Simulation summary

r²SCAN + T-matrix and Boltzmann transport run on 3C-SiC (space group F-43m), Te on C's site, charge +1, 1 unpaired electron, no free-carrier scattering, 1e20 defects/cm³ (remark: this method missed its lab check on dopants that give free carriers; the defect's scattering is probably a little low; leaves out scattering by the defect's spin or reorientation; may not be converged in the phonon mesh) finished: lattice thermal conductivity at 300 K (free paths limited by boundaries to 20 nm) = 29.1 W/(m K), lattice thermal conductivity at 300 K (free paths limited by boundaries to 100 nm) = 61.6 W/(m K), lattice thermal conductivity at 300 K (free paths limited by boundaries to 1000 nm) = 94.9 W/(m K)
PBEsol (partly with r²SCAN force constants) + T-matrix and Boltzmann transport run on cubic BAs, W substitutional on B (W_{B}), charge -1, W relaxed off the site, like an interstitial beside a vacancy, no free-carrier scattering, 1e20 defects/cm³ (remark: the same calculation in r2SCAN missed its lab check on dopants that give free carriers; rough, as its electronic state depends on the k-points; sensitive to a small gap between the defect's levels) finished: lattice thermal conductivity at 300 K (free paths limited by boundaries to 20 nm) = 12.2 W/(m K), lattice thermal conductivity at 300 K (free paths limited by boundaries to 100 nm) = 21.0 W/(m K), lattice thermal conductivity at 300 K (free paths limited by boundaries to 1000 nm) = 29.2 W/(m K)